Simulation summary

r²SCAN gives Nb7B4C4 (space group Immm) (r2SCAN structure, axes a < b < c) a ballistic conductance per unit area across the (111) plane of 0.430 ×10¹⁵ S/m².
HSE06 gives alpha-tungsten monoboride (remark: not checked against measurements) a ballistic conductance per unit area across the (001) plane of 0.545 ×10¹⁵ S/m², a ballistic conductance per unit area across the (100) plane of 0.772 ×10¹⁵ S/m², a ballistic conductance per unit area across the (110) plane of 0.747 ×10¹⁵ S/m², a ballistic conductance per unit area across the (101) plane of 0.767 ×10¹⁵ S/m², a ballistic conductance per unit area across the (111) plane of 0.746 ×10¹⁵ S/m² and an orientation-averaged ballistic conductance per unit area of 0.703 ×10¹⁵ S/m².
TASK gives CaNiIn4 (space group No. 63) (remark: not checked against measurements) a ballistic conductance per unit area across the (111) plane of 0.513 ×10¹⁵ S/m² and an orientation-averaged ballistic conductance per unit area of 0.461 ×10¹⁵ S/m².
LAK gives Lu2Ni2In (space group No. 65) (in the setting with a < b) (remark: not checked against measurements) a ballistic conductance per unit area across the (111) plane of 0.686 ×10¹⁵ S/m² and an orientation-averaged ballistic conductance per unit area of 0.571 ×10¹⁵ S/m².